First-principles data

anatase TiO₂(001) hydroxylated to 4.7 terminal OH groups/nm², O atom (in C8H19O3Ti; bonded to C and Ti; one of 2 alike) of the adsorbed product of the step O-Ti(OtBu)3* + H2O → O-Ti(OH)(OtBu)2* + tBuOH (earlier: Ti(OtBu)4 binds at O-H and loses OtBu as tBuOH), θ = 0.78 nm⁻² by r²SCAN on r²SCAN+rVV10 geometries (remark: the real surface's full reconstruction is left out; the product may have lower forms) -> Bader charge of O (ground state) -1.12 e, Bader charge of O (with the core hole, counting its charge) -0.69 e, adsorbate's gain of Bader electrons with the core hole (which overstates the charge transfer) 0.25, range of the initial-state O 1s shifts over the like atoms (highest less lowest) 0.06 eV
monoclinic zirconium dioxide, Hf–Ga complex (Hf_Zr–Ga_Zr), charge -1, atom: O with 1 Zr at 2.02 Å, 1 Hf at 2.04 Å and 1 Ga at 2.05 Å, 2.0 Å from the defect by r2SCAN -> Bader charge of O (ground state) -1.29 e, change in the Bader charge of O (from the perfect crystal) 0.01 e
m-hafnia, vacancy–In complex (V_O–In_Hf), -3 charge state, on the oxygen site with 3 hafnium neighbors between 2.04 and 2.14 Å by r2SCAN (remark: the vacancy's electrons may be shared out unevenly) -> Bader charge of O (one atom 3.2 Å from the defect's centre, the higher in value of 2 sorts there) -1.31 e, Bader charge of O (one atom 3.3 Å from the defect's centre) -1.32 e, Bader charge of O (one atom 3.4 Å from the defect's centre) -1.39 e, Bader charge of O (one atom 3.6 Å from the defect's centre) -1.31 e, Bader charge of Hf (one atom 3.9 Å from the defect's centre) 2.45 e, Bader charge of Hf (one atom 4.1 Å from the defect's centre) 2.51 e
HfSiO4 [I41/amd], Ti on Hf's site next to a vacancy of Hf, charge 0, atom: O with 1 O at 1.49 Å and 1 Si at 1.70 Å, 1.9 Å from the defect by r2SCAN -> Bader charge of O (ground state) -0.77 e, change in the Bader charge of O (from the perfect crystal) 0.71 e
(101) surface of α-cristobalite SiO₂ with a single-silanol density of 4.9 nm⁻², O atom (in C4H12NO3Si; bonded to H and O; accepting an H bond from O, donating an H bond to O) of the adsorbed product of the step O-SiH2(NHtBu)* + O3 → O-SiH(NHtBu)(OOOH)* (earlier: SiH2(NHtBu)2 binds at O-H and loses NHtBu as tBuNH2), θ = 0.61 nm⁻² by r²SCAN on r²SCAN+rVV10 geometries (remark: the product may have lower forms; less sure, as electrons probably drifted into a level that the hole pulls down) -> Bader charge of O (with the core hole, counting its charge) -0.40 e, adsorbate's gain of Bader electrons with the core hole (which overstates the charge transfer) 0.13
rutile germania [P4₂/mnm], H–Ga complex (Hᵢ–Ga_Ge), charge 0, atom: O with 2 Ge at 1.86 Å and 1 Ga at 1.94 Å, 1.9 Å from the defect by r2SCAN -> Bader charge of O (ground state) -1.30 e, change in the Bader charge of O (from the perfect crystal) -0.01 e
ZnO(101̄0) (wurtzite), hydroxylated, with 3.0 terminal OH/nm², 3.0 bridging OH/nm² and 3.0 H₂O/nm², O atom (in ClMoO2; bonded to Mo; one of 2 alike) of reacted MoO2Cl2 (split into ClHMoO3 (with OH from the slab, with no bond to the surface) and Cl (on Zn)), θ = 0.75 nm⁻² by r²SCAN on r²SCAN+rVV10 geometries (remark: other products may be lower; less sure, as electrons probably drifted into a level that the hole pulls down) -> Bader charge of O (with the core hole, counting its charge) -0.50 e, adsorbate's gain of Bader electrons with the core hole (which overstates the charge transfer) 0.30
hydroxylated β-Ga2O3(010), with 5.8 terminal OH and 5.8 bridging OH per nm², surface O atom (bonded to H and Ga, and to Zr of the adsorbate; accepting an H bond from O; 0.5 Å below the adsorbate-free surface's top heavy atom) beside the adsorbed product of the step O-H* + ZrCp(NMe2)3 → O-Zr(C5H5)(NMe2)2* + HNMe2, coverage 0.73 per nm² by r²SCAN on r²SCAN+rVV10 geometries (remark: the product may have lower forms) -> Bader charge of O (ground state) -1.29 e, Bader charge of O (with the core hole, counting its charge) -0.81 e
A-type lanthana, vacancy–Al complex (V_O–Al_La), charge 0, on the O site with 4 La at 2.37 to 2.45 Å, atom: O with 1 Al at 1.84 Å and 3 La at 2.49 to 2.57 Å, 1.8 Å from the defect by r2SCAN -> Bader charge of O (ground state) -1.53 e, change in the Bader charge of O (from the perfect crystal) -0.17 e
amorphous Al₂O₃ surface at a coverage of 7.2 OH per nm², O atom (in a molecule with no bond to the surface; bonded to C; one of 3 alike) of intact adsorbed tricarbonyl(1,3-cyclohexadiene)ruthenium, θ = 0.90 nm⁻² by r²SCAN on r²SCAN+rVV10 geometries (remark: one small patch, and a learned potential made the glass; the surface is metastable, as it has a lower form) -> Bader charge of O (ground state) -1.17 e, Bader charge of O (with the core hole, counting its charge) -0.71 e, adsorbate's gain of Bader electrons with the core hole (which overstates the charge transfer) 0.06, range of the initial-state O 1s shifts over the like atoms (highest less lowest) 0.23 eV
HfZrO4 [Pc], Y on Hf's site next to Y on Zr's site, polar orthorhombic phase, Hf and Zr in alternate (001) planes, charge 0 by r2SCAN -> Bader charge of O (one atom 3.1 Å from the defect's centre) -1.34 e, Bader charge of O (mean over 2 atoms 3.5 Å from the defect's centre) -1.33 e, Bader charge of O (one atom 3.9 Å from the defect's centre) -1.33 e, Bader charge of O (one atom 4.0 Å from the defect's centre) -1.36 e, Bader charge of O (mean over 2 atoms 4.1 Å from the defect's centre) -1.33 e, Bader charge of O (one atom 4.7 Å from the defect's centre) -0.75 e
cubic scandia, H–vacancy complex (Hᵢ–V_O), charge +1, atom: O with 4 Sc at 2.02 to 2.18 Å, 4.2 Å from the defect by r2SCAN (remark: the H fills the vacancy) -> Bader charge of O (ground state) -1.36 e, change in the Bader charge of O (from the perfect crystal) 0.02 e